DFT results

At the an independent-particle absorption spectrum (r²SCAN, shifted to HSE06's gap) level, AlMg4NaP4 (C2/m) shows a high-frequency dielectric constant ε∞ in the independent-particle approximation of 7.67, a long-wavelength birefringence in the independent-particle approximation of 0.035, a long-wavelength refractive index (IPA) of 2.77, a variation of the optical absorption onset with polarisation of 0.65 eV and a calculated absorption onset relative to the band gap of 0.37 eV.

At the r²SCAN level, Ca5Al2Sb6 (Pbam) shows a net magnetization of 0.0 μB per atom.